AgCu9 (space group Pmmm, No. 47) / MACE-MPA-0 (machine-learned potential) / formation energy from the elements 0.04 eV/atom